Within DFT (r2SCAN), CsFeSe2 (space group #5) is found to have a volume of 31 Å³ per atom.
CoFeSeS3 (space group #6) was studied in DFT (r2SCAN), where its volume equals 15 Å³ per atom.
Within DFT (r2SCAN), Re2SbO6 (space group #15) is found to have a volume of 12 Å³ per atom.
Within r²SCAN+rVV10, PuSeI (space group #59) is found to have a volume of 37 Å³ per atom.